Computed values

Q: What does rev-vdW-DF2 give for the reaction Ru(hfac)2(CO)2* + O* → Ru(hfac)(CO)2* + CF3C(O)2CHC(CF3)O* on Ru(0001) precovered with 5.0 O per nm² (1.59 nm² cell, hfac: hexafluoroacetylacetonate) (remark: this method missed its lab check on clean surfaces' barriers; only an estimate, as no saddle converged; the clean surface's cell may differ in width; the clean surface's value is doubtful; it binds differently on the clean surface)?
A: The transition-state energy relative to that on the clean surface, both referenced to the gas phase is 2.06 eV.